Simulation summary

crystal	system	functional	remark	infrared intensity per cell for polarization perpendicular to the surface [km/mol]
α-cristobalite SiO2(101) with 4.9 single silanols per nm²	band of the bend of OH bonded to Si (mixed with the Si-O stretch of OH bonded to Si; motion of the slab's own bonds; 5 modes per cell) at the reacting site after the step Sn-O-H* + HfCl4 → Sn-O-HfCl3* + HCl (earlier: SnCl4 binds at O-H and loses Cl as HCl, then H2O replaces the grafted group's Cl with OH, releasing HCl (three times)), 1.6 nm² cell	rev-vdW-DF2	not checked against measurements; the product may have lower forms	210
H/Si(110) (H-capped everywhere but the reacting site)	band of the Ge-Cl stretch of Cl bonded to Ge (one mode per cell) at the reacting site before the step Cl* + H* → HCl(g) (at two top atoms that face each other across a trough (Ge-Cl and Ge-H)), 1.3 nm² supercell	r2SCAN+rVV10	not checked against measurements	11
amorphous InGaZnO4 with 6.9 OH per nm²	band of the bend of OH bonded to Ga and In (one mode per cell) at the reacting site before the step O-H* + TiCl4 → O-TiCl3* + HCl, 1.2 nm² cell	r2SCAN+rVV10	not checked against measurements; one small patch, and a learned potential made the glass	8.5
NH2/NH-terminated β-Si3N4(0001) (6.0 NH2 nm⁻², 6.0 NH nm⁻²)	band of the symmetric C-H stretch of CH2 bonded to C and N (mixed with the symmetric C-H stretch of CH3 bonded to N; one mode per cell) at the reacting site before the step N-Hf(NH2)(NEtMe)2* + NH3 → N-Hf(NH2)2(NEtMe)* + HNEtMe (earlier: Hf(NEtMe)4 binds at N-H and loses NEtMe as HNEtMe, then NH3 replaces the grafted group's NEtMe with NH2, releasing HNEtMe), 1.5 nm² supercell	PBEsol	not checked against measurements	0.2